* SrNi6Ge4 (space group P-6m2): DFT-r2SCAN CIELAB lightness 77, a* 2, CIELAB b* 9, C*ab 9
* Zr3Ti3CoAs2 (space group P-62m): DFT-r2SCAN CIELAB lightness 74, a* 5, CIELAB b* -1, C*ab 5